Simulation summary

tetragonal PbCu$_{16}$Cd$_{8}$Si$_{7}$Te$_{32}$ (P$\bar{4}$2m) was studied in HSEsol, where its net magnetic moment equals 0.00 μB/atom.
Within DFT (r2SCAN), rhombohedral UZrN$_{2}$ (R$\bar{3}$m) is found to have a bulk modulus of 230 GPa.